Within DFT (r2SCAN), the Hf8Al(101) surface (space group I4/mmm) (7.8-Å-thick slab) is found to have a density of states within about 0.2 eV of the Fermi level of 1.157 states/eV per atom. LaCu2InGe (space group P4/nmm) was studied in PET-OMAD-S (machine-learned potential), where its bulk modulus equals 83 GPa. TiMnCu4Ga2 (space group P4/mmm) was studied in DFT (PBEsol), where its net moment equals 0.47 μB per atom. The (001) surface of CmAs (space group Fm-3m) (5.8 Å film) was studied in DFT (r2SCAN), where its density of states within about 0.2 eV of the Fermi level equals 0.082 states/eV per atom, its spin polarisation near the Fermi level equals 87.12 % and its largest spin moment on one atom equals 6.593 μB. the BaCrS2(100) surface (space group P4/nmm) (6.8-Å-thick slab) was studied in DFT (r2SCAN) (remark: doubtful: it includes the strain energy of another functional's geometry), where its surface energy equals 0.63 J/m². Within PET-OMat-S (machine-learned potential), IrNi2Pd3 (space group Amm2) is found to have an energy of formation of 0.10 eV per atom. La2Ni3PtSi2Ge2 (space group I212121) was studied in DFT-LDA (remark: doubtful: it includes the strain energy of another functional's geometry), where its energy of formation equals -0.85 eV per atom. Sr3Ca5LuAs6 (space group P31m) (middle pair) was studied in DFT (r2SCAN), where its lattice constant a equals 8.234 Å, its lattice constant c equals 15.34 Å and its shortest distance between the two Lu atoms equals 4.754 Å. YHfCo4 (space group F-43m) was studied in DFT (PBEsol), where its density of states within about 0.4 eV of the Fermi level equals 1.240 states/eV per atom, its spin polarisation near the Fermi level equals -38.64 % and its largest spin moment on one atom equals 0.846 μB. the Ti2GeN(11-20) surface (space group R-3m) (9.0-Å-thick slab) was studied in hybrid DFT (HSE06) (remark: doubtful: it includes the strain energy of another functional's geometry), where its surface energy equals 1.82 J/m². The point defect Zn_Co (next to 6 Co and 6 Ni) in Co5Ni3 (space group I-4m2) (on 1 of 20 sublattice sites) was studied in DFT (PBEsol), where its density of states within about 0.4 eV of the Fermi level equals 1.085 states/eV per atom, its spin polarisation near the Fermi level equals -64.15 %, its net spin moment of the cell equals 38.28 μB and its largest spin moment on one atom equals 1.723 μB. Ag substituting for Rh (next to 4 Ir and 8 Rh) in IrRh6Zn (space group P4/mmm) (1 in 24) was studied in BEEF-vdW, where its density of states within about 0.4 eV of the Fermi level equals 1.077 states/eV per atom. Within r2SCAN+SOC, Ba2Pt (space group R-3m) is found to have a volume of 45.9 Å³ per atom. Within DFT (r2SCAN), BaPdN (space group P42/mmc) is found to have a lattice constant a of 3.913 Å and a lattice constant c of 8.240 Å. Hf15Te10Br2 (space group Cm) (widely separated impurity pair) was studied in DFT (r2SCAN), where its density of states within about 0.4 eV of the Fermi level equals 0.486 states/eV per atom. Within hybrid DFT (HSE06), RbGaCr2O8 (space group C2/m) is found to have a lattice constant a of 8.824 Å, a lattice constant b of 5.415 Å and a lattice constant c of 8.129 Å. Within DFT-LDA, a sheet of PbSnS2 (space group P21/c) (2 layers) is found to have an ionization potential of 4.72 eV. Within DFT (PBEsol), the Ag3Cu7(101) surface (space group P4/mmm) (8.4-Å-thick slab) is found to have a surface energy of 1.58 J/m². BaPdAg2 (space group R-3m) was studied in DFT (PBEsol), where its lowest optical phonon at the zone centre (negative if imaginary) equals 47.63 cm⁻¹. Cd substituting for Li (site 2 of 2) in CsLi2YBr6 (space group P1) (1 in 6) was studied in SOGGA, where its computed widest gap near the Fermi level equals 2.114 eV and its computed gap between filled and empty levels equals 0.427 eV. Nb2MoReS8 (space group Imm2) was studied in r2SCAN+D3(BJ), where its lattice constant a equals 3.277 Å, its lattice constant b equals 24.02 Å and its lattice constant c equals 5.617 Å. A neutral O vacancy (next to 1 Mg, 2 Si and 1 Zn) in MgZn3Si2O8 (space group Imm2) (28-atom cell) was studied in DD-r2SCANH, where its computed widest gap near the Fermi level equals 4.158 eV and its computed gap between filled and empty levels equals 4.158 eV. The neutral point defect Pd_Mg (site 4 of 4) in Mg3Pd (space group P63cm) (24-site supercell, μ_Pd at the Pd-rich limit) was studied in MACE-MPA-0 (machine-learned potential), where its defect formation energy equals -1.20 eV. The (0001) surface of Au3Sn3Bi (space group R-3) (12.1 Å film) was studied in DFT (PBEsol), where its surface energy equals 0.47 J/m². Within WC, the CaO2(010) surface (space group C2/c) (8.9-Å-thick slab) is found to have a surface energy of 1.50 J/m². Neutral vanadium on the Nb site (next to 4 Mo and 4 Nb) in Nb2VMo (space group F-43m) (32-atom supercell) was studied in mBEEF, where its density of states within about 0.4 eV of the Fermi level equals 1.186 states/eV per atom. the Mg3La4Y(110) surface (space group P4/mmm) (8.2-Å-thick slab) was studied in vdW-DF-cx, where its work function equals 2.34 eV. The point defect Hg_Zn in LaPdZn (space group Pnma) (on 1 of 8 sublattice sites) was studied in MS-PBEl, where its density of states within about 0.4 eV of the Fermi level equals 0.645 states/eV per atom. Within hybrid DFT (HSE06), the point defect Ga_Cd (next to 1 Se and 3 Te) in Cd3ZnSeTe3 (space group Pmm2) (on 1 of 12 sublattice sites) (remark: doubtful: it includes the strain energy of another functional's geometry) is found to have a substitution energy of 1.32 eV. Within PET-OMat-S (machine-learned potential), AgHg2TlS4 (space group I-42m) is found to have a shear modulus (Hill average) of 16.21 GPa, a Young's modulus (Hill average) of 43.71 GPa, an elastic constant C11 of 59.55 GPa, an elastic constant C12 of 42.38 GPa, an elastic constant C13 of 41.99 GPa and an elastic constant C33 of 59.86 GPa. the RhAsS(110) surface (space group P213) (4.1-Å-thick slab) was studied in DFT (PBEsol), where its electron affinity equals 5.01 eV. Within DFT (PBEsol), the point defect Te_Se in NaCl-type ScSe (on 1 of 16 sublattice sites) is found to have a substitution energy of 1.21 eV.